{"formula": "W2Mo2S7Te", "sg": "P3m1", "case": "As_{S} center (site 5 of 7), 1 in every 21 substituted", "xc": "HSEsol", "calculated HOMO-LUMO gap [eV]": 0.000}
{"formula": "GaAlNP", "sg": "P3m1", "case": "As_{P} center (next to 1 Al and 3 Ga), at a (0001) biaxial strain of -1% (ordered structure's axes), site fraction 1/8", "xc": "DFT (LDA)", "calculated HOMO-LUMO gap [eV]": 0.000}